Simulation summary

At the r2SCAN+rVV10 with HSE06 band edges level, hexagonal LaBr3(10-10)/hexagonal AcBr3(10-10) shows a barrier height for holes going from LaBr3 to AcBr3 of 0.243 eV and a barrier height for electrons going from AcBr3 to LaBr3 of -0.282 eV.
At the r2SCAN+rVV10 with HSE06 band edges level, rhombohedral Ga2O3(01-12)/cubic Cu3NbS4(110) shows a barrier height for holes going from Ga2O3 to Cu3NbS4 of -2.37 eV and a barrier height for electrons going from Cu3NbS4 to Ga2O3 of -0.313 eV.
According to r2SCAN+rVV10 with HSE06 band edges, tetragonal LaOBr(001)/tetragonal Ba2ZrO4(001) has a barrier height for holes going from LaOBr to Ba2ZrO4 of -2.69 eV and a barrier height for electrons going from Ba2ZrO4 to LaOBr of -2.28 eV.
At the r2SCAN+rVV10 with HSE06 band edges level, Fm-3m SrCl2(110) on P21/m ZrS3(001) shows a barrier height for holes going from SrCl2 to ZrS3 of -0.658 eV and a barrier height for electrons going from ZrS3 to SrCl2 of 4.02 eV.
According to r2SCAN+rVV10 with HSE06 band edges, hexagonal ZnO(10-10)/monoclinic HgCdO2(11-1), coincidence cell 2 has a barrier height for holes going from ZnO to HgCdO2 of -0.617 eV and a barrier height for electrons going from HgCdO2 to ZnO of 0.0537 eV.
At the r2SCAN+rVV10 with HSE06 band edges level, cubic K2Se(111)/α-B6O(0001) shows a barrier height for holes going from K2Se to B6O of -0.492 eV and a barrier height for electrons going from B6O to K2Se of -0.335 eV.
According to r2SCAN+rVV10 with HSE06 band edges, cubic PbS(111)/α-Zn2SiO4(12-3-1), coincidence cell 2 has a barrier height for holes going from PbS to Zn2SiO4 of 3.06 eV and a barrier height for electrons going from Zn2SiO4 to PbS of -1.35 eV.
According to r2SCAN+rVV10 with HSE06 band edges, P41212 SiO2(101) on P63/mmc MoSe2(0001) has a barrier height for holes going from SiO2 to MoSe2 of -4.24 eV and a barrier height for electrons going from MoSe2 to SiO2 of 1.91 eV.